r2SCAN run on cubic diamond (carbon), I_C center, charge +2, 1 unpaired electron finished: displacement of I from the lattice site = 0.16 Å